DFT results

SCAN+rVV10 predicts that Al-site Sn (site 1 of 2) in Al4Hf2ZrC6 (space group R-3m) (1 in every 16 substituted) (remark: doubtful: it includes the strain energy of another functional's geometry) has a substitutional energy of 2.30 eV.